| Compound | Space group | Case | Theory | Remark | Volume change per Pd atom (from the pure host) [Å³] |
|---|---|---|---|---|---|
| Mo (molybdenum) | Im-3m, #229 | ordered alloy with Pd substituting for 1 of 16 Mo atoms, Mo15Pd cell in Pm-3m, no net charge | DFT (r2SCAN) | good to about 1 Å³ | -0.4 |